TaAg₃Te₄ [P4̄3m, No. 215], holes in the valence band by HSE06+SOC → Seebeck coefficient at 900 K (doping 1e+18 per cm³) 642 μV/K, Seebeck coefficient at 900 K (doping 1e+19 per cm³) 445 μV/K, Seebeck coefficient at 900 K (doping 1e+20 per cm³) 255 μV/K, Seebeck coefficient at 900 K (doping 1e+21 per cm³) 100 μV/K
Ga₃Sr₃SbSi₂O₁₄ [P321, No. 150] by r²SCAN (remark: signs depend on the cell's orientation) → piezoelectric stress coefficient (e11) -0.41 C/m², piezoelectric stress coefficient (e14) 0.06 C/m²
ZrCu₂Ba₂S₅ [C2/m, No. 12], holes in the valence band by HSE06+SOC → highest power factor over relaxation time (300 K) 8.8 ×10¹⁰ W/(m K² s), highest power factor over relaxation time (600 K) 24 ×10¹⁰ W/(m K² s), highest power factor over relaxation time (900 K) 36 ×10¹⁰ W/(m K² s)
Cd₃HgS₄ [Pmn2₁, No. 31] by r²SCAN+SOC → undoped Seebeck coefficient (a, 900 K) -481 μV/K, undoped Seebeck coefficient (b, 900 K) -477 μV/K, undoped Seebeck coefficient (c, 900 K) -504 μV/K